Simulation summary

With PBEsol ΔSCF on r2SCAN+rVV10 geometries, we obtain for a surface Mg atom (bonded to 5 O, and to O of the adsorbate; level with the adsorbate-free surface's top heavy atom) beside intact adsorbed H2O on bare MgO(100) surface (coverage 0.71 × 10¹⁴ cm⁻²) a core-level Mg 2p3/2 binding-energy shift (relative to the substrate's own line) of 0.59 eV.